InZrSi2 (space group #123) by HSE06 → N(E) within ~0.2 eV of EF 0.495 states/eV per atom, C11 96.21 GPa, C12 124.3 GPa, C13 87.93 GPa, C33 171.5 GPa, C44 56.34 GPa